Calculated properties

a Fe5Pt4Pd(110) slab (P4/mmm) (7.6 Å thick film) was studied in HSE06 (remark: doubtful: it includes the strain energy of another functional's geometry), where its γ_surf equals 1.94 J/m².

Within LDA, the (110) surface of MgSc4Al5 (P4/mmm) (6.7 Å film) (remark: doubtful: it includes the strain energy of another functional's geometry) is found to have a γ_surf of 1.36 J/m².

Within r2SCAN, a CrZn4(110) slab (I4/m) (12.6 Å thick film) is found to have a γ_surf of 1.03 J/m².

a Sr2ScBiO6(11-20) slab (R-3) (5.8 Å thick film) was studied in PBEsol, where its γ_surf equals 1.03 J/m².

Within r²SCAN+SOC, a ZrIrP(100) slab (Pnma) (6.5 Å thick film) (remark: doubtful: it includes the strain energy of another functional's geometry) is found to have a γ_surf of 2.38 J/m².

a La2Au(001) slab (Pnma) (18.8 Å thick film) was studied in SG4 (remark: doubtful: it includes the strain energy of another functional's geometry), where its γ_surf equals 0.91 J/m².

a Sc2RuZn2(110) slab (I4/mmm) (4.5 Å thick film) was studied in r2SCAN, where its γ_surf equals 1.40 J/m².

Within PBEsol, a Pd5Se(010) slab (C2/m) (4.3 Å thick film) is found to have a γ_surf of 1.21 J/m².